amorphous InGaZnO4 (cooled at 3 K/ps), O atom (bonded to 1 In, 1 Ga and 1 Zn at 1.85 to 2.09 Å), defect-free, quenched sample 1; HSE06 on r2SCAN geometries (remark: such values missed their lab check; a learned potential made the glass); ¹⁷O quadrupole coupling constant (C_Q) 5.51 MHz